Simulation summary

Within RPBE at r2SCAN's lattice, B at a substitutional site next to a H interstitial defect in c-elemental silicon (charge 0, C3v symmetry, local vibrational mode: the 3rd highest of 3) is found to have a harmonic vibrational frequency (64-site supercell, single k-point) of 584 cm-1.